## unsupported (111) nanosheet comprising 8 cationic layers of m-HfO2 (P21/c), in-plane lattice constants optimized, areas taken before relaxation, unpassivated
r2SCAN+rVV10 results
remark: not checked against measurements
⟨q_Bader⟩ of cations in cation layer 1 (surface layer = 1, average of both faces): 2.62 e
⟨q_Bader⟩ of cations in cation layer 2 (surface layer = 1, average of both faces): 2.65 e
⟨q_Bader⟩ of cations in cation layer 3 (surface layer = 1, average of both faces): 2.65 e
⟨q_Bader⟩ of cations in cation layer 4 (surface layer = 1, average of both faces): 2.65 e

## a free-standing (-111) film of 2 cation layers cut from monoclinic (P21/c) ZrO2, bare
r2SCAN+rVV10 results
remark: not checked against measurements
⟨q_Bader⟩ of cations in cation layer 1 (surface layer = 1, average of both faces): 2.64 e

## unsupported (112) nanosheet comprising 5 cationic layers of t-Hf0.5Zr0.5O2 (P42/nmc), 3.6 x 3.6 x 5.2 Å reference cell for hkl, interleaved Hf and Zr planes, uncovered surfaces
r2SCAN+rVV10 results
remark: not checked against measurements; the film left that phase as it relaxed, and what it became depends on the search
⟨q_Bader⟩ of cations in cation layer 1 (surface layer = 1, average of both faces): 2.59 e
⟨q_Bader⟩ of cations in cation layer 2 (surface layer = 1, average of both faces): 2.64 e
⟨q_Bader⟩ of cations in cation layer 3 (surface layer = 1, average of both faces): 2.69 e

## theta-Al2O3 (100) slab model (space group C2/m, 6 cation layers, no substrate), indexed using lattice parameters 11.8, 2.9 and 5.6 Å, applied biaxial strain of +2%, nothing adsorbed
r2SCAN+rVV10 results
remark: not checked against measurements
⟨q_Bader⟩ of cations in cation layer 1 (surface layer = 1, average of both faces): 2.50 e
⟨q_Bader⟩ of cations in cation layer 2 (surface layer = 1, average of both faces): 2.51 e
⟨q_Bader⟩ of cations in cation layer 3 (surface layer = 1, average of both faces): 2.51 e

## anatase TiO2 (001) (bulk I41/amd, free-standing slab, 3 cation layers), unpassivated
r2SCAN+rVV10 results
remark: not checked against measurements
⟨q_Bader⟩ of cations in cation layer 1 (surface layer = 1, average of both faces): 2.28 e
⟨q_Bader⟩ of cations in cation layer 2 (surface layer = 1, average of both faces): 2.35 e